Calculated properties

formula	symmetry	case	method	single-atom silver binding energy in the host [eV]	volume change on inserting one Ag atom [Å³]	change in total magnetization of the cell upon insertion of one Ag atom [μB]
ordered Ge0.25Si0.75	P-4m2	interstitial Ag (Ag_i)	r2SCAN	-2.64	12.8	0.00